Computed values

## amorphous InGaO_x (In/Ga = 1/1), O atom (bonded to 1 In and 2 Ga; 3.14 Å from the defect) at an O vacancy (charge 0; the missing O was bonded to 2 In and 1 Ga; nearest metals In at 1.8 Å, In at 2.3 Å, Ga at 3.0 Å, Ga at 3.1 Å and Ga at 3.3 Å)
HSE06 on r2SCAN geometries results
remark: such values missed their lab check; a learned potential made the glass
C_Q(¹⁷O): 5.66 MHz

## CH₂CH(C)O_ads on rhodium (211)
r2SCAN+rVV10//rev-vdW-DF2 results
remark: the same calculation in rev-vdW-DF2 missed its lab check; the slab's lower magnetic state isn't used
ΔE_form with CH₄, H₂O and H₂ gases as the energy reference: 3.23 eV

## amorphous InGaZnO₄, H atom (nearest O at 0.974 and 2.12 Å; its O has Zn at 2.06 Å (which has 4 O), Zn at 2.08 Å (5 O), In at 2.23 Å (7 O)) at an O vacancy holding two H (charge +1; as one H on metal and a hydroxyl; the missing O was bonded to 1 In and 2 Ga; nearest metals Ga at 2.0 Å, Ga at 2.2 Å, In at 2.3 Å, Zn at 2.9 Å and Zn at 3.0 Å)
HSE06 on r2SCAN geometries results
remark: not checked against measurements; a learned potential made the glass; it may ionize in a larger cell; this form is never the stable one in HSE06
¹H a_iso: -12.5 MHz
smallest-magnitude eigenvalue of the ¹H hyperfine matrix: 13.8 MHz
¹H hyperfine coupling tensor principal component (intermediate in magnitude): -24.2 MHz
¹H hyperfine coupling tensor principal component (largest in magnitude): -27.3 MHz

## an extra N atom in amorphous WN, in one cell, at the most stable site, with nearby atoms W 1.99, W 1.99, W 2.07, W 2.23 Å away
r2SCAN results
remark: a learned potential made the glass
Bader charge on N: -1.34 e
estimated partial volume per N atom: 3.7 Å³
largest displacement of any host atom (here W): 0.17 Å

## the reaction C2H5* → CH3CH* + H* on Al/Sc-terminated Al3Sc(111)
r2SCAN+rVV10//rev-vdW-DF2 results
remark: the same calculation in rev-vdW-DF2 missed its lab check
energy barrier for the surface reaction from the adsorbed initial state: 0.94 eV

## the gas-phase reaction Ge(SiCl3)Cl3 → GeCl3 + SiCl3
a collision-limit estimate on ωB97M-V//PBE0-D3(BJ) results
remark: not checked against measurements
log10 of an upper bound on the high-pressure rate constant in s⁻¹ at 200 °C: -11.4
log10 of an upper bound on the high-pressure rate constant in s⁻¹ at 300 °C: -5.9
log10 of an upper bound on the high-pressure rate constant in s⁻¹ at 400 °C: -2.1

## Sn/1H-NbS₂ monolayer with one upper-face S monovacancy (one Sn atom, no substrate)
RPBE on rev-vdW-DF2 geometries results
remark: the same calculation in r2SCAN+rVV10 missed its lab check
binding energy at the most stable site, relative to the free atom (positive = bound): 2.91 eV
ΔETS for atom permeation, referenced to the gas-phase atom: 1.34 eV
ΔE at the most stable site, relative to an adatom on the defect-free sheet: 0.55 eV
saddle-point energy for permeation through the sheet, relative to an adatom on the pristine sheet: 4.80 eV

## Ni₂HfSb in P6₃/mmc, r2SCAN structure
HSE06 + Boltzmann transport with a constant relaxation time results
remark: the same calculation in r2SCAN missed its lab check on Hall coefficients for a constant mean free path; so anisotropic that a polycrystal's value can lie far from the mean
low-field Hall coefficient R0 for H ∥ a at T = 295 K: 3.95 ×10⁻¹⁰ m³/C
low-field ordinary Hall coefficient RH at 295 K for B ∥ c: 7.33 ×10⁻¹⁰ m³/C
ordinary RH at 295 K (low-field limit, directional average, negative if electron-like): 5.07 ×10⁻¹⁰ m³/C

## one Ni atom on free-standing monolayer h-BN with a single B vacancy whose 3 rim atoms are replaced by O, where it lands, in a periodic sheet of 71 atoms
HSE06+rVV10 on r2SCAN+rVV10 geometries results
HOMO energy referenced to vacuum at the atom-bearing face: -3.52 eV
LUMO energy relative to the vacuum level on the atom's side: -1.76 eV

## F adlayer on the Al-terminated Al₃Ti(110) surface, 1.4 nm² cell
RPBE//rev-vdW-DF2 results
remark: not checked against measurements; the surface itself rearranges; may be far too high, as forms that rebuild the surface were set aside
average formation energy per adsorbed species at 15.0 per square nanometre, relative to F₂ in the gas phase: -4.06 eV
average formation energy per adsorbed species at 18.6 per square nanometre, relative to F₂ in the gas phase: -3.99 eV

## amorphous InGaZnO_x (In/Ga/Zn molar ratio 2/2/1), O atom (bonded to 3 In; 3.27 Å from the defect) at interstitial H (charge -1; as a hydroxyl; nearest metals Zn at 2.4 Å, In at 2.7 Å, In at 2.8 Å, Ga at 2.9 Å and In at 3.1 Å)
r2SCAN results
remark: not checked against measurements; a learned potential made the glass; metals trap two of the electrons, and in HSE06 such forms are almost never as stable as charge +1; without the cell's charged background, about 0.2 eV higher per unit of positive charge; with the core hole its sign may differ
initial-state chemical shift of the O 1s binding energy from its mean in the defect-free film: -0.29 eV
O 1s BE shift (initial state only, same atom, defective minus pristine): -0.18 eV

## pseudomorphic osmium on the bare (100) face of cubic-phase TaN
RPBE results
remark: the same calculation in r2SCAN+rVV10 missed its lab check on wetting; includes a change of the substrate itself; a form with a torn or sheared substrate is lower; a soft, vacancy-free slab, unlike the real crystal; the slab's layers can slide, which moves energies by 0.2 eV
per-atom energy of added monolayer 3 with the unstrained bulk metal as zero: 0.61 eV